Simulation summary

Compound	Space group	Case	Method	Remark	Result	experiment
ordered PbZr0.5Hf0.5O3	P4/mmm, No. 123	-	PBE	doubtful	directionally averaged hole effective mass (harmonic mean) 1.657 m₀	-
ordered LiTa0.5Nb0.5O3	R-3, No. 148	-1% (0001) biaxial strain	HSE06@PBE	-	calculated band gap 4.8 eV	-
NbW	R-3m, No. 166	-	LDA	-	V/N 17 A^3/atom	-
LaIr3	R-3m	-	PBEsol+SOC	-	calculated band gap 0.0 eV	band gap 0 eV (a metal, no gap)
Nb2RuC	P63/mmc	-	PET-OMat-S (machine-learned potential)	-	polycrystalline shear modulus in the Voigt-Reuss-Hill approximation 90.11 GPa; Hill Young's modulus EH 239.3 GPa; elastic constant C11 379.6 GPa; elastic constant C12 141.8 GPa; elastic constant C13 159.0 GPa; elastic constant C33 409.6 GPa	-
ZrPtP2Cl2	Pm	+1% uniaxial strain along [100], other dimensions held	PBE+D3(BJ)	-	⟨dNN⟩ 2.395 angstrom; minimum first-shell coordination distance d_min of P 2.294 angstrom; longest P–neighbour distance in the first coordination sphere 2.743 angstrom	-
Zr2AlC MAX phase	-	-	r2SCAN	-	V/N 17 A^3/atom	-
RuIr2Si6	I4/mmm, No. 139	-	PBEsol	-	crystal density 7.956 g/cm³; ⟨dNN⟩ 2.449 angstrom; unit-cell parameter a 3.946 angstrom; c lattice constant 17.53 angstrom; average distance from the Ir site to its 8 nearest neighbors 2.459 angstrom	-
delta′-Ti2N	-	-	PBE	-	electronic density of states near the Fermi level (within about 0.2 eV) 0.427 states/eV per atom	-
elpasolite Cs2NaBiF6	-	-	r2SCAN	-	electron effective mass m* 1.47 m₀	-
CoPt2Ni	R-3m, No. 166	-	PBEsol	doubtful	net spin moment 0.8 Bohr magnetons per atom	-
LiPdGa2	P4/mmm, No. 123	P4/mmm-type order, 33% pairs of dissimilar atoms	LDA	doubtful: it includes the strain energy of another functional's geometry	E − E(Fm-3m ordering) 70.06 meV/atom	-
ordered ZnSn0.5Ge0.5O3	R3, No. 146	under uniaxial strain of +1.5% in the [0001] direction	rigid-ion Morse (force field)	-	V/N 10 A^3/atom	-
ScSbS3	-	ultrathin sheet	PBEsol	-	IP 6.1 eV	-
TiSiO4	Pmma, No. 51	-	PBEsol	-	calculated band gap 3.3 eV	-
SnSe2	-	ultrathin sheet	PBE	-	electron affinity χ 5.2 eV	-
W5Ge3	P6_3/mcm, No. 193	-	r2SCAN	-	calculated band gap 0.0 eV	-
TiCo2Al	P4/mmm	-4.5% uniaxial strain along [001]	RPBE	-	calculated band gap 0.0 eV	-
Zr4ZnGeC2	P-6m2, No. 187	-	SevenNet-0 (machine-learned potential)	-	heat of formation -0.7 eV per atom	-
OsFe2Pt	P4/mmm, No. 123	-	r2SCAN	-	net spin moment 0.0 Bohr magnetons per atom	-
ordered Ga0.875Al0.125As	P-4m2, No. 115	-	PBEsol	without LO-TO splitting	top zone-centre optical mode 380 cm^-1	-
LiCaGa	P-6m2, No. 187	-0.8% (0001) biaxial strain	PBEsol	-	calculated band gap 0.0 eV	-
Li2AgHF2	P-3m1, No. 164	+3% (0001) biaxial strain	PBEsol	-	strain perpendicular to the (0001) plane -1.608 %	-
Si6C5Ge	Cm, No. 8	under uniaxial strain of +1.6% in the [001] direction	PBEsol	-	electronic density of states near the Fermi level (within about 0.4 eV) 0.088 states/eV per atom; elastic strain energy 2.467 meV/atom; uniaxial normal stress (compression negative) 4.259 GPa	-